DFT results

Formula; Space group; Theory; Remark; Energy of mixing from GdAg and LiAg in the Pm-3m structure [meV/atom]
LiGd3Ag4; #229; DFT (PBEsol); doubtful: the cell and its end members may not have kept one structure; 62.18